Simulation summary

We ran r2SCAN+rVV10 on a freestanding 2H-phase MoS2 monolayer with one S atom replaced by F under 4% in-plane biaxial tension (remark: a lower bound, as the guest's own compounds aren't counted; not checked against measurements) and found that its neutral-state formation energy, Mo-rich, relative to F2 gas for F is -1.90 eV and its neutral-state formation energy, S-rich, relative to F2 gas for F is -0.59 eV.
When CH on Se's site in free-standing monolayer PdSe2 (pentagonal) is calculated with r2SCAN+rVV10 (remark: a lower bound, as the guest's own compounds aren't counted; not checked against measurements), the formation energy for q = 0, Se-rich, with μ_C set by graphite and μ_H by H2 gas is 2.93 eV and the formation energy for q = 0, Pd-rich, with μ_C set by graphite and μ_H by H2 gas is 2.67 eV.
When the Au adatom on freestanding monolayer 2H-WS2 under 2% biaxial tensile strain is calculated with rev-vdW-DF2 (remark: not checked against measurements), the neutral defect formation energy referenced to fcc Au is 2.53 eV.
When Nb on W's site beside P on Se's site in free-standing monolayer 2H-WSe2 is calculated with HSE06 (remark: depends on the cell's size; a lower bound, as the guest's own compounds aren't counted; not checked against measurements), the formation energy when neutral (W-rich, with Nb from bcc Nb and P from black P) is -0.23 eV and the formation energy when neutral (Se-rich, with Nb from bcc Nb and P from black P) is -1.20 eV.
When F-for-Se substitution in suspended single-layer SnSe with puckered (phosphorene-like) structure is calculated with r2SCAN+rVV10 (remark: a lower bound, as the guest's own compounds aren't counted; not checked against measurements), the neutral-state formation energy, Sn-rich, relative to F2 gas for F is -2.17 eV and the neutral-state formation energy, Se-rich, relative to F2 gas for F is -1.52 eV.
We ran r2SCAN+rVV10 on an adatom of Pd on free-standing monolayer 1T-SnSe2 (remark: the adatom has sunk in, nearly as a split interstitial; not checked against measurements) and found that its neutral defect formation energy referenced to fcc Pd is 0.49 eV.
We ran rev-vdW-DF2 on the cross-layer C_SeV_Se complex in suspended monolayer 2H-MoSe2 (remark: not checked against measurements) and found that its formation energy when neutral (from graphite and solid Se) is 4.59 eV.
When CO_Se in free-standing monolayer 1T-PtSe2 is calculated with rev-vdW-DF2 (remark: depends on the cell's size; a lower bound, as the guest's own compounds aren't counted; not checked against measurements), the formation energy for q = 0, Pt-rich, with μ_C set by graphite and μ_O by O2 gas is -0.20 eV and the formation energy for q = 0, Se-rich, with μ_C set by graphite and μ_O by O2 gas is 0.24 eV.
We ran rev-vdW-DF2 on an intralayer Si interstitial in free-standing monolayer WSi2N4 (remark: the same atoms are lower as another defect; not checked against measurements) and found that its formation energy when neutral (from diamond-structure Si) is 8.54 eV.
When Sc_Hf in free-standing monolayer 1T-HfS2 is calculated with rev-vdW-DF2 (remark: depends on the cell's size; a lower bound, as the guest's own compounds aren't counted; not checked against measurements), the E_f(q = 0), Hf-rich, μ_Sc = μ(hcp Sc) is 0.45 eV and the E_f(q = 0), S-rich, μ_Sc = μ(hcp Sc) is -4.26 eV.
When OH on S's site in free-standing monolayer PdS2 (pentagonal) is calculated with rev-vdW-DF2 (remark: a lower bound, as the guest's own compounds aren't counted; not checked against measurements), the charge-neutral formation energy, S-rich limit, with O2 and H2 molecules as the O and H references is -0.34 eV and the charge-neutral formation energy, Pd-rich limit, with O2 and H2 molecules as the O and H references is -0.63 eV.
We ran r2SCAN+rVV10 on C on Te's site beside a vacancy of Te across the layer in free-standing monolayer 2H-MoTe2 (remark: not checked against measurements) and found that its formation energy when neutral (from graphite and solid Te) is 3.61 eV.